How well do first-principles methods describe Cr2Co21B6 (Fm-3m)?

Lattice constant a. Calculations give 10.37 Å with PBE. Experiment gives 10.471 Å (Cr23C6 type (tau)).